Computed values

Compound  Space group  Theory  Volumetric mass density [g/cm³]  Signed distance to the hull of all other phases (positive above) [meV per atom]  Atomization energy per atom [eV atom⁻¹]
orthorhombic metatitanic acid (TiO(OH)₂)  #44  r2SCAN+rVV10  3.10  103  5.13